Simulation summary

crystal & space group & system & method & CBM effective mass [mₑ] \\
\hline
InB7N8 & #35 & at a pressure of 4 GPa & LDA & 0.86 \\